m-HfO$_{2}$(010) with TiN(001) top and bottom electrodes and 3.7 additional O atoms per nm², N atom (bonded to 6 Ti at 2.08 to 2.17 Å; 3.0 Å from the defect's centre; 2.1 Å into the electrode from the electrode's outer plane) at an N vacancy (4.2 Å into the electrode from the electrode's outer plane) in a stack by PBEsol ΔSCF on r²SCAN geometries (remark: atoms' shifts narrowly missed their lab check; one small model of the interface) -> ΔBE (N 1s, same atom, with defect minus without) 0.17 eV, N 1s core-level shift in the initial-state approximation, with respect to the same atom in the absence of the defect 0.11 eV, core-hole screening contribution to the N 1s shift with respect to the same atom in the absence of the defect 0.06 eV
bare Ru(0001), N atom (bonded to 2 H and C, and to Ru of the surface) of intact adsorbed MeNH2, coverage 0.99 per nm² by RPBE ΔSCF on r²SCAN+rVV10 geometries (remark: not checked against measurements) -> core-level N 1s binding-energy shift (relative to N bonded to 2 H and C in gaseous MeNH2, after adding the adsorbate-free surface's work function) -0.38 eV